First-principles data

crystal  symmetry  case  measured  functional  result
α-Na2MoO4  -  under biaxial strain of +1% in the (001) plane  unstrained Na2MoO4 (α, Fd-3m): static permittivity 4.1 (ceramic, at 13.394 GHz, sintered at 660 °C)  DFT (PBEsol)  static k value 6.7
ilmenite-type ZnSnO3  R-3  -  -  DFT (PBE)  atomic volume 11.9 Å³ per atom
orthorhombic Li2SiO3  No. 36  under biaxial strain of -3.6% in the (001) plane, other dimensions fixed  -  DFT-LDA  electron band mass 0.58 m0
monoclinic Mg4Se3Te  No. 8  under biaxial strain of -3% in the (001) plane  -  DFT (PBEsol)  atomic volume 27.0 Å³ per atom